## La₂CuSi (Pmmm)
HSE06 results
θD from elastic constants: 222.5 K

## Ni₂TiAl (Fm-3m)
PET-OMat-S (machine-learned potential) results
remark: without LO-TO splitting
maximum zone-center phonon frequency (no LO-TO splitting): 316 cm^-1

## InYO₂ (R-3m)
SevenNet-l3i5 (machine-learned potential) results
single-crystal elastic constant C44: 18.62 GPa
VRH Poisson's ratio: 0.330
longitudinal wave speed cL in a polycrystal: 4.729 km/s
polycrystalline transverse sound velocity: 2.382 km/s
θD from elastic constants: 308.2 K

## Cu3As (Pm-3m)
HSE06 results
calculated min. direct gap: 1.716 eV

## Sc2ZrCu3 (P4/mmm)
MACE-MPA-0 (machine-learned potential) results
remark: without LO-TO splitting
maximum zone-center phonon frequency (no LO-TO splitting): 168 cm^-1

## La₂NCl (R-3m), lattice fixed to that of La₂CCl
PBEsol results
300 K lattice-scattering resistivity in the basal plane: 26.78 uOhm cm
phonon-induced electrical resistivity in the c direction at 300 K: 425.3 uOhm cm
EPC constant λ: 0.242
300 K electron mean free path: 9.805 nm

## Sn5SSe4 (I4/mmm)
SevenNet-l3i5 (machine-learned potential) results
B0: 50 GPa

## K₂NaLiTeSe (I2₁2₁2₁)
GW (G0W0 from r2SCAN) results
calculated bandgap: 4.01 eV

## NiLi₃ (P4/mmm)
PET-OMat-S (machine-learned potential) results
remark: without LO-TO splitting
maximum zone-center phonon frequency (no LO-TO splitting): 377 cm^-1

## Hg₂Mg₄SeTe₅ (P3m1)
GW (G0W0 from r2SCAN) results
calculated bandgap: 0.80 eV

## K₄HClBr₂ (P2/m)
LDA results
V/N: 28.5 Å³ per atom

## Li₃Ga (Fm-3m), P = 3 GPa
LDA results
electronic density of states near the Fermi level (within about 0.2 eV): 0.360 states/eV per atom
Fermi velocity averaged over the Fermi surface: 8.533 10⁵ m/s

## CaHgF4 (P4/mmm), 1 + 1 superlattice
GLLB-SC results
me*: 0.67 m0

## Ga6BAs7 (R3m), on the lattice of Al6BAs7
PET-MAD-S 1.6 (machine-learned potential) results
lowest q = 0 optical phonon frequency ν_opt (minus sign if imaginary): 36.93 cm^-1

## B₅N₄Sb (I-4)
GFN1-xTB (tight binding) results
remark: without LO-TO splitting
maximum zone-center phonon frequency (no LO-TO splitting): 1045 cm^-1

## Mg₂Zn₂SnSiO₈ (C2/m)
SevenNet-l3i5 (machine-learned potential) results
Hill-averaged shear modulus GH: 73.59 GPa
aggregate Young's modulus Y (VRH): 190.2 GPa
VRH Poisson's ratio: 0.292
longitudinal wave speed cL in a polycrystal: 7.143 km/s
polycrystalline transverse sound velocity: 3.869 km/s
θD from elastic constants: 578.7 K

## Cd2Zr3O8 (C2/m), -2.4% uniaxial strain along [001]
r2SCAN results
static dielectric constant κ: 18.2

## In₅GaN₆ (P2/m)
WC results
electronic density of states near the Fermi level (within about 0.4 eV): 0.165 states/eV per atom

## ZrPt₂Ag (I4/mmm)
HSE06 results
calculated bandgap: 0.00 eV

## Sn2HfGeN4 (Cm)
r2SCAN results
V/N: 15.4 Å³ per atom

## ScAlSi2O7 (C2)
MACE-MPA-0 (machine-learned potential) results
E_f: -3.16 eV per atom

## InGa₂Al₃As₆ (P3m1), lattice fixed to that of InGa₂Al₃P₆
HSE06 results
calculated bandgap: 1.53 eV

## Cu₃AsTe₄ (I-42m)
PBEsol results
remark: without LO-TO splitting
maximum zone-center phonon frequency (no LO-TO splitting): 196 cm^-1

## Hf₂CN₄ (P-3m1)
PBEsol results
θD from elastic constants: 293.4 K